monoclinic In$_2$B$_2$PAs$_3$ (space group Cm), (010) slab, film thickness 3.7 Å
functional: HSE12s
calculated band gap: 1.9 eV

SrRuGe3 (space group I4mm), (100) surface, 13.3 Å film
functional: HSE06
calculated band gap: 0.0 eV

Co6Mg3AlSi2 (space group Immm)
functional: LDA
density of states within about 0.4 eV of the Fermi level: 0.396 states/eV per atom

orthorhombic Ba$_8$Pt$_5$ (space group Amm2)
functional: rev-vdW-DF2
density of states within about 0.4 eV of the Fermi level: 0.599 states/eV per atom

tetragonal NbMo$_2$ (space group I4/mmm)
functional: optPBE-vdW
lowest optical phonon at the zone centre (negative if imaginary): 185.6 cm⁻¹

orthorhombic YbMgSi (space group Pnma), Ag$_{Mg}$, site fraction 1/8
functional: PBEsol
density of states within about 0.4 eV of the Fermi level: 4.853 states/eV per atom

monoclinic Ag$_2$HgBr$_2$I$_2$ (space group C2), Zn$_{Ag}$ (site 1 of 2), site fraction 1/10
functional: r²SCAN
lattice constant a: 8.809 Å
lattice constant b: 12.28 Å
lattice constant c: 6.306 Å
mean distance from the doped site to its 4 nearest neighbours: 2.533 Å
change in volume per atom: 0.271 %

trirutile NiTa$_2$O$_6$, Ag$_{Ni}$, site fraction 1/4
functional: PBEsol
remark: doubtful: the cell isn't fully relaxed
net spin moment of the cell: 6.531 μB
largest spin moment on one atom: 1.586 μB

Ti4AuZnC2 (space group P-6m2), (11-20) surface, 4.5 Å film
functional: PBEsol
density of states within about 0.2 eV of the Fermi level: 0.840 states/eV per atom

cubic TiTaMoRh (space group F-43m), (110) slab, film thickness 8.8 Å
functional: HSEsol+SOC
work function: 4.7 eV

trigonal Pt$_2$Si (space group P31m), Cr$_{Si}$ (site 1 of 2), site fraction 1/9
functional: PBEsol
substitution energy: 2.9 eV

monoclinic WReS$_2$Se$_2$ (space group Cm)
functional: LDA
volume: 18 Å³/atom

In3GaPAs3 (space group P3m1), (11-20) surface, 6.3 Å film
functional: HISS
calculated band gap: 1.8 eV

monoclinic Ag$_4$Zn (space group C2/m), (001) slab, film thickness 9.0 Å
functional: PBEsol
calculated band gap: 0.0 eV

hexagonal VNi$_3$ (space group P6$_3$/mmc), (0001) slab, film thickness 8.2 Å
functional: PBEsol
work function: 5.1 eV

tetragonal Ba$_4$As (space group I4/m), K$_{Ba}$, site fraction 1/20
functional: HISS
density of states within about 0.4 eV of the Fermi level: 0.725 states/eV per atom